At the RPBE on rescaled r2SCAN geometries level, an added chlorine atom in amorphous TiSi (in one cell, at the highest saddle of the easiest endless path, with nearby atoms Ti 2.22, Ti 2.43, Si 2.53, Ti 2.75 Å away, without zero-point energy) (remark: not checked against measurements; a saddle's energy may be too low, if the glass itself settled; a most stable site has a host atom moved to another place, and a lower one may have been missed; an unconverged hop may be higher; for H in metallic glasses such barriers are mostly above the measured ones; a learned potential made the glass) shows an activation energy of the diffusion coefficient of 2.08 eV.
According to HSE06 on r2SCAN geometries, an O atom (bonded to 3 In and 1 Zn; 3.24 Å from the defect) at an O vacancy holding two H (charge +2; as one H on metal and a hydroxyl; the missing O was bonded to 3 In; nearest metals In at 2.0 Å, In at 2.3 Å, In at 2.7 Å, Zn at 2.8 Å and In at 3.5 Å) in amorphous ternary oxide containing indium and zinc in a mole ratio of 5 to 1 (remark: such values missed their lab check; a learned potential made the glass) has an oxygen-17 quadrupolar coupling C_Q of -2.82 MHz.
According to HSE, the complex formed by C at the Si position and Zr at the Si position in low quartz (silicon dioxide) (charge +1, spin 1/2, about C1 symmetry, nucleus: O with 1 Si at 1.68 Å, with the most spin) has a p-orbital spin population in the atom's PAW sphere of 0.714 electrons.
At the RPBE on r2SCAN geometries level, Cr diffusion by exchange with a vacancy in Re (rhenium) (No. 194) (substituting for Re, as a complex with a vacant Re site) (remark: the same calculation in r2SCAN missed its lab check on differences between solutes) shows an intrinsic diffusion activation energy (equilibrium vacancies) of 4.44 eV and a Q at fixed vacancy concentration of 1.31 eV.
At the HSE level, Au migration by the interstitial mechanism in CuAu-I ordered InGaAs2 (P-4m2) (an ordered alloy, path: the lowest for long-range travel within one plane, charge +1) (remark: not checked against measurements) shows a migration barrier of 0.44 eV.
According to rev-vdW-DF2//r2SCAN+rVV10, the reaction O-Zr(NEt2)3* + H2O → O-Zr(NEt2)2(OH)* + HNEt2 (co-reactant's ligand exchange; following O-H* + Zr(NEt2)4 → O-Zr(NEt2)3* + HNEt2; the grafted Zr is bonded to two O of the surface) on hydroxylated monoclinic ZrO2(-111), with 4.5 bridging OH per nm² (1.33 nm² cell) (remark: not checked against measurements; includes a rearrangement after desorption; other bonds change too) has an energy change on desorption of the product molecule (adsorbed → gas) of -0.15 eV.
At the PBEsol on HSE06 geometries level, Ti at the Y position in C-type yttrium(III) oxide (+2 charge state, spin-1/2, at the Y site with 6 O neighbors at an average distance of 2.28 Å, near-C1 symmetry) shows a combined contribution of all oxygen atoms to the net spin magnetisation of 1.04 electrons, a combined contribution of all titanium atoms to the net spin magnetisation of -0.01 electrons and a combined contribution of all yttrium atoms to the net spin magnetisation of -0.02 electrons.
According to LAK on r2SCAN geometries, InGaZnO4 (R3m) with [Zr_In] = 4.9×10²⁰ cm⁻³ (4% of all In sites) (non-SOC calculation, crystal with distinct Ga and Zn layers, ordered array of charge-neutral dopants, undoped lattice constants from r2SCAN) (remark: not checked against measurements) has a height of the Fermi level above the conduction band bottom in the undoped crystal with the same free-electron density and a uniform neutralising background of 0.763 eV.
At the r²SCAN level, interfacial diffusion of Cl at the Mo(110)/TaN(0001) coincidence interface with N-terminated WC-type TaN (15:14 coincidence cell, rotation angle 0.4°, TaN strained by 1.4% and -0.7%) (remark: this method missed its lab check; an idealized interface) shows an excess energy of Cl on a substitutional site over the most favorable Cl configuration there of 0.00 eV, an E(Cl_Mo + V_Mo pair) − E(most stable Cl state there) of 0.94 eV and an energy difference between the Cl interstitial or interstitialcy and the most stable state of Cl there of 1.00 eV.
At the HSE06-D3(BJ)//r2SCAN+rVV10 level, the reaction Hf(NH2)3* + Cl* + NH3(g) → Hf(NH2)4* + HCl(g) at a top Hf atom (originally bonded to 4 O and 3 Cl) on Cl-terminated m-HfO2(-111) (9.2 Cl nm⁻²) (1.31 nm² surface cell) (remark: not checked against measurements; includes the strain of a crowded layer; may include a rearrangement of the surface) shows a ΔE of ligand uptake of 0.62 eV.
According to r2SCAN+rVV10, MgCp2 adsorbed on bare GaAs(110) (coverage 0.74 per nm², intact) (remark: partly dissociated, with a bond stretched by over 18%) has a shortest Mg-As bond length between adsorbate and surface of 2.60 Å, a shortest C-Ga bond length between adsorbate and surface of 2.18 Å, a maximum adsorption-induced Mg–C bond length change of 1.382 Å, a largest C-C bond length change, adsorbed minus free molecule of -0.037 Å and a maximum adsorption-induced C–H bond length change of 0.010 Å.
At the r2SCAN molecular dynamics level, one impact of a neutral 25 eV Ne atom on bare W(110) surface (normally incident on a substrate at 0 K, aimed 0.1 Å off the outermost tungsten atom, along a line 0.10 Å from top-layer tungsten and 1.48 Å from tungsten 2.1 Å beneath the top, depths from the outermost substrate atom, negative on the vacuum side) (remark: one trajectory, not a mean) shows a projectile–nearest-atom separation at 27.3 fs of 2.31 Å, a projectile–nearest-atom separation at 32.4 fs of 3.10 Å and a projectile–nearest-atom separation at 37.4 fs of 3.88 Å.